Computed values

At the r²SCAN level, an O atom (bonded to 2 In, 1 Ga and 1 Zn; 3.54 Å from the defect) at an O vacancy (charge +2; the missing O was bonded to 2 In and 1 Ga; nearest metals Ga at 2.4 Å, In at 2.5 Å, In at 2.5 Å, Ga at 3.0 Å and Zn at 3.1 Å) in amorphous InGaZnO4 (remark: not checked against measurements; a learned potential made the glass; without the cell's charged background, about 0.2 eV higher per unit of positive charge; with the core hole its sign may differ) shows an initial-state O 1s binding-energy shift (relative to its element's mean in the defect-free film) of -0.31 eV and an initial-state O 1s binding-energy shift (relative to the same atom without the defect) of 0.05 eV.